Calculated properties

Within r2SCAN+rVV10, the band of the O-H stretch of hydrogen-bonded OH bonded to Si (the lower in wavenumber of 2 such; one mode per cell) at the reacting site before the step O-H* + O-Si(nPr)Cl2* → (O)2Si(nPr)Cl* + HCl (earlier: Si(nPr)Cl3 binds at O-H and loses Cl as HCl) on a-SiO2 with 4.1 surface OH sites per nm² (cell area 1.5 nm²) (remark: not checked against measurements; one small patch, and a learned potential made the glass) is found to have an infrared intensity per cell for polarization perpendicular to the surface of 0.1 km/mol.
Within DFT-PBEsol, the band of the wag of NH2 bonded to Hf and Si (mixed with the twist of NH2 bonded to Hf and Si; antisymmetric Si-N stretch of N bonded to Hf and two Si; the 2nd highest in wavenumber of 4 such; one mode per cell) at the reacting site after the step N-H* + HfI4 → N-HfI3* + HI on β-Si3N4(0001) with 6.0 NH2 and 6.0 NH per nm² (1.5 nm² cell) (remark: not checked against measurements; the product may have lower forms; rough, from few k-points) is found to have a total in-plane IR intensity per cell (both components added) of 260 km/mol.
Within r2SCAN+rVV10, the band of the umbrella of CH3 bonded to Si (3 modes per cell) at the reacting site after the step SiMe3Cl → SiMe3* + Cl* on pristine Si(100) in the p(2×2) asymmetric-dimer structure (cell area 1.2 nm²) (remark: not checked against measurements; the product may have lower forms) is found to have an infrared intensity per cell for polarization perpendicular to the surface of 6.5 km/mol.
The band of the Hf-O stretch of O bonded to Hf and Mo (mixed with the skeletal bend at Mo bonded to five O; the lower in wavenumber of 2 such; 3 modes per cell) at the reacting site after the step O-MoO2Cl* + H2O → O-MoO2(OH)* + HCl (earlier: MoO2Cl2 binds at O-H and loses Cl as HCl) on OH-covered monoclinic HfO2(-111) (2.3 terminal OH nm⁻², 2.3 bridging OH nm⁻²) (cell area 1.3 nm²) was studied in r2SCAN+rVV10 (remark: not checked against measurements; the product may have lower forms; less sure, as it couples to atoms that were held), where its infrared intensity per cell for polarization perpendicular to the surface equals 4.2 km/mol.
Within r2SCAN+rVV10, the band of the antisymmetric deformation of SiH3 bonded to O (the lower in wavenumber of 2 such; one mode per cell) at the reacting site before the step O-SiH3* + H2O → O-SiH2(OH)* + H2 (earlier: SiH3(NiPr2) binds at O-H and loses NiPr2 as HNiPr2) on a-InGaZnO4 with 6.9 surface OH sites per nm² (cell area 1.2 nm²) (remark: not checked against measurements; one small patch, and a learned potential made the glass) is found to have an infrared intensity per cell for polarization perpendicular to the surface of 1.7 km/mol.